Computed values

## Mg2Ru5Sn3 [C2/m, monoclinic], compare: mixture
PBEsol results
PBEsol equilibrium volume: 15.58 Å^3/atom
formation energy calculated with the PBEsol functional: -0.115 eV/atom

## Cs3SrBr5 [C2/c, monoclinic], compare: mixture
PBEsol results
PBEsol equilibrium volume: 41.70 Å^3/atom
formation energy calculated with the PBEsol functional: -1.918 eV/atom